TaPd8 (I4/mmm)
functional: SevenNet-0 (machine-learned potential)
elastic modulus C44: 57.91 GPa
Voigt-Reuss-Hill Poisson ratio ν_VRH: 0.386
aggregate compressional wave velocity V_P: 4.237 km/s
v_t (polycrystal): 1.824 km/s
Debye temperature (elastic): 245.6 K

MnF3 (manganic fluoride) (Pm-3m)
functional: DFT (r2SCAN)
elastic modulus C44: 26.30 GPa
largest on-site spin moment: 3.814 Bohr magnetons
Voigt-Reuss-Hill Poisson ratio ν_VRH: 0.312
aggregate compressional wave velocity V_P: 7.440 km/s
v_t (polycrystal): 3.891 km/s
Debye temperature (elastic): 537.4 K
observed: MnF3 (monoclinic, C2/c): ordered moment = 4 μB (for Mn, neutron diffraction)

Ga2TeSe (P-6m2)
functional: BLYP+D3(BJ)
remark: doubtful: it relaxed to a cell whose proportions differ from the given one's by over 8%
elastic modulus C44: 17.03 GPa
Voigt-Reuss-Hill Poisson ratio ν_VRH: 0.252

Na2CuSbS4 (I-42m)
functional: PET-MAD-S 1.6 (machine-learned potential)
elastic modulus C44: 2.46 GPa
Voigt-Reuss-Hill Poisson ratio ν_VRH: 0.403

Ti4VAl3 (I4/mmm)
functional: DFT (r2SCAN)
elastic modulus C44: 103.9 GPa
Voigt-Reuss-Hill Poisson ratio ν_VRH: 0.313
aggregate compressional wave velocity V_P: 6.913 km/s
v_t (polycrystal): 3.607 km/s
Debye temperature (elastic): 479.4 K

Ru4CoPtAl6 (P4/mmm)
functional: PET-OMat-S (machine-learned potential)
elastic modulus C44: 108.2 GPa
Voigt-Reuss-Hill Poisson ratio ν_VRH: 0.283
aggregate compressional wave velocity V_P: 6.099 km/s
v_t (polycrystal): 3.355 km/s
Debye temperature (elastic): 468.3 K

TiCuB (P-3m1)
functional: MACE-MPA-0 (machine-learned potential)
elastic modulus C44: 57.43 GPa
Voigt-Reuss-Hill Poisson ratio ν_VRH: 0.294
aggregate compressional wave velocity V_P: 6.295 km/s
v_t (polycrystal): 3.398 km/s
Debye temperature (elastic): 500.0 K

AuPdCo6In4 (P3m1)
functional: MACE-MPA-0 (machine-learned potential)
elastic modulus C44: 18.67 GPa
Voigt-Reuss-Hill Poisson ratio ν_VRH: 0.418
aggregate compressional wave velocity V_P: 3.791 km/s
v_t (polycrystal): 1.419 km/s
Debye temperature (elastic): 193.9 K

HfZnGa2 (P4/mmm)
functional: MACE-MPA-0 (machine-learned potential)
elastic modulus C44: 76.98 GPa
Voigt-Reuss-Hill Poisson ratio ν_VRH: 0.279
aggregate compressional wave velocity V_P: 4.759 km/s
v_t (polycrystal): 2.635 km/s
Debye temperature (elastic): 343.0 K

NpBr4 (I41/amd)
functional: SevenNet-0 (machine-learned potential)
elastic modulus C44: 4.03 GPa
Voigt-Reuss-Hill Poisson ratio ν_VRH: 0.312
aggregate compressional wave velocity V_P: 2.319 km/s
v_t (polycrystal): 1.212 km/s
Debye temperature (elastic): 126.4 K

MgBeMn2Te4 (R3m)
functional: DFT (PBEsol)
remark: not the ground state
elastic modulus C44: 10.44 GPa
largest on-site spin moment: 4.354 Bohr magnetons
Voigt-Reuss-Hill Poisson ratio ν_VRH: 0.359
aggregate compressional wave velocity V_P: 3.584 km/s
v_t (polycrystal): 1.680 km/s
Debye temperature (elastic): 183.5 K

Pd8Ag (I4/mmm)
functional: SevenNet-l3i5 (machine-learned potential)
elastic modulus C44: 71.42 GPa
Voigt-Reuss-Hill Poisson ratio ν_VRH: 0.365
aggregate compressional wave velocity V_P: 4.433 km/s
v_t (polycrystal): 2.043 km/s
Debye temperature (elastic): 273.4 K